With DD-PBE0 on HSE06 geometries, we obtain for a Ti_Al-Zr_Al pair in AlN (charge +1, spin 1/2, about Cs symmetry, nucleus: N with 2 Al at 1.87 Å, 1 Zr at 2.03 Å and 1 Ti at 2.07 Å, 2.07 Å from the atom with the most spin) a ¹⁴N isotropic hyperfine coupling constant of -3.52 MHz, a ¹⁴N dipolar HFCC A_dip (A∥ = A_iso + 2A_dip) of 1.70 MHz, a ¹⁴N nuclear quadrupole coupling constant of -1.07 MHz and a local spin population from Voronoi analysis of 0.037 electrons. With r²SCAN on HSE06 geometries, we obtain for a Ca_Ga-F_N pair in GaN (charge 0, spin 1/2, about C1 symmetry, nucleus: N with 4 Ga at 1.93 to 1.95 Å, 4.84 Å from the atom with the most spin) (remark: this charge is never the stable one; in a test radical the isotropic part was over 25% off the all-electron value) a ¹⁴N isotropic hyperfine coupling constant of 5.75 MHz and a ¹⁴N dipolar HFCC A_dip (A∥ = A_iso + 2A_dip) of 0.55 MHz. Calculations on Mg on B's site next to interstitial H in BN [F-43m] (charge -1, spin 1/2, about C3v symmetry, nucleus: N with 3 B at 1.50 to 1.51 Å and 1 Mg at 1.85 Å, 2.0 Å from the atom with the most spin, mean of 3 alike) with r²SCAN on HSE06 geometries (remark: this charge is never the stable one; in a test radical the isotropic part was over 25% off the all-electron value) yield a ¹⁴N isotropic hyperfine coupling constant of 15.8 MHz and a ¹⁴N dipolar HFCC A_dip (A∥ = A_iso + 2A_dip) of 3.11 MHz.